Mn2CoZnC (P4/mmm, #123) | PET-OMat-S (machine-learned potential) | Voigt–Reuss–Hill shear modulus 78.63 GPa | VRH Young's modulus 199.3 GPa | second-order elastic constant C11 280.9 GPa | second-order elastic constant C12 34.91 GPa | second-order elastic constant C13 79.47 GPa | second-order elastic constant C33 354.5 GPa
ZrCo2Ga Heusler alloy, +1% biaxial strain in the (001) plane | rMS-RPBEl | average volume per atom 13.9 Å³ per atom
C14H4S12 (P-1, #2), -3% biaxial strain in the (001) plane, other dimensions held | rVV10 | calculated lowest direct bandgap 0.896 eV
Sn3Zn2CdSe3Te3 (P31m) | r²SCAN | harmonic mean of the directional hole effective masses 0.522 mₑ
ReRuFeAl (F-43m, #216) | LDA | calculated energy gap 0.00 eV
Sc3SnO2 (P6_3/mmc, #194) | SevenNet-l3i5 (machine-learned potential) | K0 120 GPa
Hf2W2N3 (Imm2, #44) | LAK | near-Fermi-level density of states (DOS, window half-width ≈ 0.2 eV) 0.483 states/eV per atom
MnIr4Ge6 (I-42m, #121) | GGA-PBEsol (remark: not the ground state) | magnetic moment 0.42 μB/atom